Calculated properties

- Ta-doped anatase TiO2 (I41/amd) with 1.56% of the Ti sites substituted (4.6×10²⁰ cm⁻³), periodically doped with neutral impurities, r2SCAN cell parameters from before doping, excluding SOC: DFT-r2SCAN (remark: not checked against measurements) valence-band shift ΔEv relative to the undoped crystal, aligned at the host cores -0.025 eV, valence-band-edge spectral weight after doping 100 %, Ta contribution to the valence band maximum 0.0 %, conduction-band shift ΔEc relative to the undoped crystal, aligned at the host cores 0.009 eV, unfolded weight at the conduction band edge Ec 100 %, Ta character at the bottom of the conduction band 0.6 %
- GaAs:Hf (F-43m, N_Hf = 3.4×10²⁰ cm⁻³, 1.56% of Ga sites), periodically doped with neutral impurities, r2SCAN cell parameters from before doping, excluding SOC: LAK on r2SCAN geometries (remark: not checked against measurements) valence-band shift ΔEv relative to the undoped crystal, aligned at the host cores -0.049 eV, valence-band-edge spectral weight after doping 97 %, Hf contribution to the valence band maximum 1.2 %, spin splitting at the top of the valence band (E_minority − E_majority) 0.003 eV, conduction-band shift ΔEc relative to the undoped crystal, aligned at the host cores 0.017 eV, unfolded weight at the conduction band edge Ec 95 %
- Mg-doped cubic BN (F-43m) with 6.25% of the B sites substituted (5.3×10²¹ cm⁻³), periodically doped with neutral impurities, r2SCAN cell parameters from before doping, excluding SOC: HSE06 on r2SCAN geometries (remark: not checked against measurements) valence-band shift ΔEv relative to the undoped crystal, aligned at the host cores 0.477 eV, valence-band-edge spectral weight after doping 74 %, Mg contribution to the valence band maximum 2.9 %, conduction-band shift ΔEc relative to the undoped crystal, aligned at the host cores 0.065 eV, unfolded weight at the conduction band edge Ec 95 %, Mg character at the bottom of the conduction band 4.9 %
- hydrogen-doped GeO2 in the rutile (P42/mnm) structure (H on 2.08% of O sites, 1.5×10²¹ H atoms per cm³), periodically doped with neutral impurities, r2SCAN cell parameters from before doping, excluding SOC: DFT-r2SCAN (remark: not checked against measurements) valence-band shift ΔEv relative to the undoped crystal, aligned at the host cores -0.069 eV, valence-band-edge spectral weight after doping 95 %, H contribution to the valence band maximum 0.0 %, conduction-band shift ΔEc relative to the undoped crystal, aligned at the host cores 0.219 eV, unfolded weight at the conduction band edge Ec 94 %, H character at the bottom of the conduction band 1.5 %
- Zn2SnO4 (P4122) with Ce on 6.25% of the Sn sites (7.7×10²⁰ cm⁻³), periodic array of neutral dopants, at the undoped r2SCAN lattice, no spin-orbit coupling: LAK on r2SCAN geometries (remark: not checked against measurements) valence-band shift ΔEv relative to the undoped crystal, aligned at the host cores 0.002 eV, valence-band-edge spectral weight after doping 98 %, Ce contribution to the valence band maximum 0.6 %, conduction-band shift ΔEc relative to the undoped crystal, aligned at the host cores 0.100 eV, unfolded weight at the conduction band edge Ec 94 %, Ce character at the bottom of the conduction band 0.8 %
- hexagonal InN (P63mc) with Te substituting for 6.25% of the N atoms (2.0×10²¹ cm⁻³), periodically doped with neutral impurities, r2SCAN cell parameters from before doping, excluding SOC: TASK on r2SCAN geometries (remark: not checked against measurements) valence-band shift ΔEv relative to the undoped crystal, aligned at the host cores 0.180 eV, valence-band-edge spectral weight after doping 62 %, Te contribution to the valence band maximum 24 %, conduction-band shift ΔEc relative to the undoped crystal, aligned at the host cores -0.140 eV, unfolded weight at the conduction band edge Ec 87 %, Te character at the bottom of the conduction band 1.4 %
- 2H-WS2 (space group P63/mmc) with Zr replacing 4.17% of the W atoms (7.7×10²⁰ cm⁻³), bulk layered structure, periodically repeated neutral impurities, r2SCAN+rVV10 lattice of the pure host, spin-orbit coupling not included: r2SCAN on r2SCAN+rVV10 geometries (remark: not checked against measurements; its carriers just fill a band of the ordered array, and might be free in a random alloy) valence-band shift ΔEv relative to the undoped crystal, aligned at the host cores 0.134 eV, valence-band-edge spectral weight after doping 89 %, Zr contribution to the valence band maximum 3.5 %, conduction-band shift ΔEc relative to the undoped crystal, aligned at the host cores 0.045 eV, unfolded weight at the conduction band edge Ec 95 %, Zr character at the bottom of the conduction band 0.5 %
- R3m InGaZnO4 with 11.1% of the Ga atoms replaced by Te (1.4×10²¹ cm⁻³), ordered uncharged dopants of point symmetry m, crystal with separate gallium and zinc layers, r2SCAN-optimized lattice of the undoped material, spin-orbit effects ignored: TASK on r2SCAN geometries (remark: not checked against measurements; another form is close in energy, and other methods may prefer it) valence-band shift ΔEv relative to the undoped crystal, aligned at the host cores 0.010 eV, valence-band-edge spectral weight after doping 90 %, Te contribution to the valence band maximum 0.5 %, spin splitting at the top of the valence band (E_minority − E_majority) 0.012 eV
- GaP (F-43m) with 6.25% of the P atoms replaced by Te (1.5×10²¹ cm⁻³), periodically doped with neutral impurities, r2SCAN cell parameters from before doping, excluding SOC: DFT-r2SCAN (remark: not checked against measurements) valence-band shift ΔEv relative to the undoped crystal, aligned at the host cores -0.055 eV, valence-band-edge spectral weight after doping 99 %, Te contribution to the valence band maximum 7.1 %, conduction-band shift ΔEc relative to the undoped crystal, aligned at the host cores -0.155 eV, unfolded weight at the conduction band edge Ec 82 %, Te character at the bottom of the conduction band 4.6 %
- Si3Ge (P-4m2) with Sb on 1.04% of the Si sites (3.8×10²⁰ cm⁻³), ordered alloy, periodic array of neutral dopants, site beside 2 Si and 2 Ge, at the undoped r2SCAN lattice, site symmetry mm2, no spin-orbit coupling: LAK on r2SCAN geometries (remark: not checked against measurements; another form is close in energy, and other methods may prefer it) valence-band shift ΔEv relative to the undoped crystal, aligned at the host cores -0.020 eV, valence-band-edge spectral weight after doping 100 %, Sb contribution to the valence band maximum 1.3 %, conduction-band shift ΔEc relative to the undoped crystal, aligned at the host cores -0.038 eV, unfolded weight at the conduction band edge Ec 100 %, Sb character at the bottom of the conduction band 2.1 %
- ZnTe (F-43m) with N on 1.56% of the Te sites (2.8×10²⁰ cm⁻³), periodic array of neutral dopants, at the undoped r2SCAN+rVV10 lattice, no spin-orbit coupling: DFT-r2SCAN (remark: not checked against measurements) valence-band shift ΔEv relative to the undoped crystal, aligned at the host cores -0.005 eV, valence-band-edge spectral weight after doping 97 %, N contribution to the valence band maximum 0.7 %, conduction-band shift ΔEc relative to the undoped crystal, aligned at the host cores -0.327 eV, unfolded weight at the conduction band edge Ec 53 %, N character at the bottom of the conduction band 4.8 %
- AlSb (F-43m) with 6.25% of the Sb atoms replaced by C (1.1×10²¹ cm⁻³), periodically arranged neutral impurities, cell dimensions from r2SCAN+rVV10 for the undoped crystal, no spin-orbit interaction: HSE06 on r2SCAN geometries (remark: not checked against measurements) valence-band shift ΔEv relative to the undoped crystal, aligned at the host cores 0.130 eV, valence-band-edge spectral weight after doping 91 %, C contribution to the valence band maximum 1.6 %, conduction-band shift ΔEc relative to the undoped crystal, aligned at the host cores -0.020 eV, unfolded weight at the conduction band edge Ec 84 %, C character at the bottom of the conduction band 4.0 %
- anatase TiO2 (I41/amd) doped with H on 3.12% of the O sites (1.8×10²¹ cm⁻³), periodically doped with neutral impurities, r2SCAN cell parameters from before doping, excluding SOC: LAK on r2SCAN geometries (remark: not checked against measurements) valence-band shift ΔEv relative to the undoped crystal, aligned at the host cores -0.098 eV, valence-band-edge spectral weight after doping 89 %, H contribution to the valence band maximum 0.1 %, conduction-band shift ΔEc relative to the undoped crystal, aligned at the host cores 0.065 eV, unfolded weight at the conduction band edge Ec 98 %, H character at the bottom of the conduction band 0.0 %
- InSb (F-43m) with Mg on 3.12% of the In sites (4.5×10²⁰ cm⁻³), periodic array of neutral dopants, at the undoped r2SCAN+rVV10 lattice, no spin-orbit coupling: TASK on r2SCAN geometries (remark: not checked against measurements) valence-band shift ΔEv relative to the undoped crystal, aligned at the host cores 0.028 eV, valence-band-edge spectral weight after doping 99 %, Mg contribution to the valence band maximum 0.2 %, conduction-band shift ΔEc relative to the undoped crystal, aligned at the host cores 0.110 eV, unfolded weight at the conduction band edge Ec 95 %, Mg character at the bottom of the conduction band 0.3 %
- Nb-doped MgZnO2 (Pmc2₁), 6.25% Nb_Mg, 1.3×10²¹ cm⁻³, chemically ordered alloy, periodic neutral impurities, r2SCAN lattice of the undoped host, spin-orbit coupling neglected: HSE06 on r2SCAN geometries (remark: not checked against measurements) valence-band shift ΔEv relative to the undoped crystal, aligned at the host cores -0.067 eV, valence-band-edge spectral weight after doping 93 %, Nb contribution to the valence band maximum 0.3 %, conduction-band shift ΔEc relative to the undoped crystal, aligned at the host cores -0.210 eV, unfolded weight at the conduction band edge Ec 97 %, Nb character at the bottom of the conduction band 1.9 %
- InSb:C (F-43m, N_C = 9.0×10²⁰ cm⁻³, 6.25% of In sites), periodically arranged neutral impurities, cell dimensions from r2SCAN+rVV10 for the undoped crystal, no spin-orbit interaction: HSE06 on r2SCAN geometries (remark: not checked against measurements; its carriers are neither clearly free nor bound) valence-band shift ΔEv relative to the undoped crystal, aligned at the host cores -0.052 eV, valence-band-edge spectral weight after doping 89 %, C contribution to the valence band maximum 1.1 %
- AlAs:S (F-43m, N_S = 6.8×10²⁰ cm⁻³, 3.12% of As sites), periodically doped with neutral impurities, r2SCAN cell parameters from before doping, excluding SOC: DFT-r2SCAN (remark: not checked against measurements) valence-band shift ΔEv relative to the undoped crystal, aligned at the host cores -0.057 eV, valence-band-edge spectral weight after doping 97 %, S contribution to the valence band maximum 0.8 %, conduction-band shift ΔEc relative to the undoped crystal, aligned at the host cores -0.048 eV, unfolded weight at the conduction band edge Ec 97 %, S character at the bottom of the conduction band 3.2 %
- AlAs (F-43m) with Ge on 6.25% of the As sites (1.4×10²¹ cm⁻³), periodic array of neutral dopants, at the undoped r2SCAN lattice, no spin-orbit coupling: LAK on r2SCAN geometries (remark: not checked against measurements) valence-band shift ΔEv relative to the undoped crystal, aligned at the host cores 0.302 eV, valence-band-edge spectral weight after doping 81 %, Ge contribution to the valence band maximum 19 %, conduction-band shift ΔEc relative to the undoped crystal, aligned at the host cores 0.081 eV, unfolded weight at the conduction band edge Ec 99 %, Ge character at the bottom of the conduction band 2.2 %
- MgZnO2 (Pmc21) with F on 3.12% of the O sites (1.3×10²¹ cm⁻³), ordered alloy, periodic array of neutral dopants, site beside 2 Mg and 2 Zn, at the undoped r2SCAN lattice, site symmetry m, no spin-orbit coupling: TASK on r2SCAN geometries (remark: not checked against measurements; another form is close in energy, and other methods may prefer it) valence-band shift ΔEv relative to the undoped crystal, aligned at the host cores -0.035 eV, valence-band-edge spectral weight after doping 90 %, F contribution to the valence band maximum 0.0 %, conduction-band shift ΔEc relative to the undoped crystal, aligned at the host cores -0.177 eV, unfolded weight at the conduction band edge Ec 99 %, F character at the bottom of the conduction band 1.0 %
- ZnTe (F-43m) with 6.25% of the Te atoms replaced by I (1.1×10²¹ cm⁻³), periodically arranged neutral impurities, cell dimensions from r2SCAN+rVV10 for the undoped crystal, no spin-orbit interaction: TASK on r2SCAN geometries (remark: not checked against measurements) valence-band shift ΔEv relative to the undoped crystal, aligned at the host cores -0.113 eV, valence-band-edge spectral weight after doping 96 %, I contribution to the valence band maximum 1.9 %, conduction-band shift ΔEc relative to the undoped crystal, aligned at the host cores -0.110 eV, unfolded weight at the conduction band edge Ec 99 %, I character at the bottom of the conduction band 2.5 %
- InAlP2 (P-4m2) with Te on 6.25% of the P sites (1.4×10²¹ cm⁻³), ordered alloy, periodic array of neutral dopants, at the undoped r2SCAN lattice, no spin-orbit coupling: DFT-r2SCAN (remark: not checked against measurements) valence-band shift ΔEv relative to the undoped crystal, aligned at the host cores -0.068 eV, valence-band-edge spectral weight after doping 99 %, Te contribution to the valence band maximum 7.0 %, conduction-band shift ΔEc relative to the undoped crystal, aligned at the host cores -0.128 eV, unfolded weight at the conduction band edge Ec 89 %, Te character at the bottom of the conduction band 2.4 %
- InAlP2 (P-4m2) with S on 1.56% of the P sites (3.4×10²⁰ cm⁻³), ordered alloy, periodic array of neutral dopants, at the undoped r2SCAN lattice, no spin-orbit coupling: TASK on r2SCAN geometries (remark: not checked against measurements) valence-band shift ΔEv relative to the undoped crystal, aligned at the host cores -0.024 eV, valence-band-edge spectral weight after doping 97 %, S contribution to the valence band maximum 0.3 %, conduction-band shift ΔEc relative to the undoped crystal, aligned at the host cores -0.048 eV, unfolded weight at the conduction band edge Ec 78 %, S character at the bottom of the conduction band 2.7 %
- 3C-SiC (F-43m) with Se on 1.56% of the C sites (7.6×10²⁰ cm⁻³), periodic array of neutral dopants, at the undoped r2SCAN lattice, no spin-orbit coupling: LAK on r2SCAN geometries (remark: not checked against measurements) valence-band shift ΔEv relative to the undoped crystal, aligned at the host cores -0.036 eV, valence-band-edge spectral weight after doping 99 %, Se contribution to the valence band maximum 1.0 %, conduction-band shift ΔEc relative to the undoped crystal, aligned at the host cores -0.165 eV, unfolded weight at the conduction band edge Ec 98 %, Se character at the bottom of the conduction band 1.8 %
- ZnSe (F-43m) with 6.25% of the Zn atoms replaced by Ga (1.4×10²¹ cm⁻³), periodically doped with neutral impurities, r2SCAN cell parameters from before doping, excluding SOC: HSE06 on r2SCAN geometries (remark: not checked against measurements; its carriers are neither clearly free nor bound) valence-band shift ΔEv relative to the undoped crystal, aligned at the host cores -0.028 eV, valence-band-edge spectral weight after doping 99 %, Ga contribution to the valence band maximum 0.5 %
- Si3Ge:Te (P-4m2, [Te] = 1.9×10²⁰ cm⁻³, 1.56% of Ge sites), chemically ordered alloy, periodic neutral impurities, r2SCAN lattice of the undoped host, spin-orbit coupling neglected: DFT-r2SCAN (remark: not checked against measurements; its carriers are neither clearly free nor bound) valence-band shift ΔEv relative to the undoped crystal, aligned at the host cores -0.017 eV, valence-band-edge spectral weight after doping 98 %, Te contribution to the valence band maximum 0.4 %
- R3m InGaZnO4 with 11.1% of the Zn atoms replaced by Sc (1.4×10²¹ cm⁻³), layered Ga/Zn ordering, periodically repeated neutral impurities, r2SCAN lattice of the pure host crystal, spin-orbit coupling not included: DFT-r2SCAN (remark: not checked against measurements) valence-band shift ΔEv relative to the undoped crystal, aligned at the host cores -0.169 eV, valence-band-edge spectral weight after doping 77 %, Sc contribution to the valence band maximum 0.6 %, conduction-band shift ΔEc relative to the undoped crystal, aligned at the host cores 0.011 eV, unfolded weight at the conduction band edge Ec 99 %, Sc character at the bottom of the conduction band 0.7 %
- 2H-MoTe2 (space group P63/mmc) with As replacing 1.56% of the Te atoms (4.1×10²⁰ cm⁻³), bulk layered structure, periodically repeated neutral impurities, r2SCAN+rVV10 lattice of the pure host, spin-orbit coupling not included: TASK on r2SCAN+rVV10 geometries (remark: not checked against measurements) valence-band shift ΔEv relative to the undoped crystal, aligned at the host cores 0.088 eV, valence-band-edge spectral weight after doping 85 %, As contribution to the valence band maximum 3.7 %, spin splitting at the top of the valence band (E_minority − E_majority) 0.041 eV, conduction-band shift ΔEc relative to the undoped crystal, aligned at the host cores 0.023 eV, unfolded weight at the conduction band edge Ec 98 %
- P-4m2 InAlP2 doped with 3.4×10^20 cm^-3 Ge on P sites (1.56% substitution), chemically ordered alloy, periodic neutral impurities, r2SCAN lattice of the undoped host, spin-orbit coupling neglected: LAK on r2SCAN geometries (remark: not checked against measurements) valence-band shift ΔEv relative to the undoped crystal, aligned at the host cores 0.051 eV, valence-band-edge spectral weight after doping 80 %, Ge contribution to the valence band maximum 7.0 %, spin splitting at the top of the valence band (E_minority − E_majority) -0.077 eV, conduction-band shift ΔEc relative to the undoped crystal, aligned at the host cores 0.009 eV, unfolded weight at the conduction band edge Ec 99 %
- S-doped cubic BN (F-43m) with 3.12% of the N sites substituted (2.7×10²¹ cm⁻³), periodically doped with neutral impurities, r2SCAN cell parameters from before doping, excluding SOC: HSE06 on r2SCAN geometries (remark: not checked against measurements) valence-band shift ΔEv relative to the undoped crystal, aligned at the host cores 0.018 eV, valence-band-edge spectral weight after doping 98 %, S contribution to the valence band maximum 4.2 %, conduction-band shift ΔEc relative to the undoped crystal, aligned at the host cores -0.338 eV, unfolded weight at the conduction band edge Ec 98 %, S character at the bottom of the conduction band 7.4 %
- In2O3 (Ia-3) with Br on 2.08% of the O sites (9.5×10²⁰ cm⁻³), periodic array of neutral dopants, at the undoped r2SCAN lattice, no spin-orbit coupling: HSE06 on r2SCAN geometries (remark: not checked against measurements) valence-band shift ΔEv relative to the undoped crystal, aligned at the host cores -0.031 eV, valence-band-edge spectral weight after doping 96 %, Br contribution to the valence band maximum 2.0 %, conduction-band shift ΔEc relative to the undoped crystal, aligned at the host cores -0.106 eV, unfolded weight at the conduction band edge Ec 98 %, Br character at the bottom of the conduction band 1.0 %
- ZnTe:I (F-43m, N_I = 5.6×10²⁰ cm⁻³, 3.12% of Te sites), periodically arranged neutral impurities, cell dimensions from r2SCAN+rVV10 for the undoped crystal, no spin-orbit interaction: LAK on r2SCAN geometries (remark: not checked against measurements) valence-band shift ΔEv relative to the undoped crystal, aligned at the host cores -0.060 eV, valence-band-edge spectral weight after doping 98 %, I contribution to the valence band maximum 1.0 %, conduction-band shift ΔEc relative to the undoped crystal, aligned at the host cores -0.074 eV, unfolded weight at the conduction band edge Ec 95 %, I character at the bottom of the conduction band 2.1 %
- AlP (F-43m) with S on 3.12% of the P sites (7.6×10²⁰ cm⁻³), periodic array of neutral dopants, at the undoped r2SCAN lattice, no spin-orbit coupling: DFT-r2SCAN (remark: not checked against measurements) valence-band shift ΔEv relative to the undoped crystal, aligned at the host cores -0.058 eV, valence-band-edge spectral weight after doping 98 %, S contribution to the valence band maximum 0.8 %, conduction-band shift ΔEc relative to the undoped crystal, aligned at the host cores -0.042 eV, unfolded weight at the conduction band edge Ec 99 %, S character at the bottom of the conduction band 2.3 %